Computed values

BaPdCdGa (R3m) by r²SCAN => wavenumber of the lowest-lying optical phonon at the Brillouin zone centre (negative if imaginary) 62.30 cm⁻¹
CuHf3N4 (Pm-3m) by HSE06 => compression modulus 264 GPa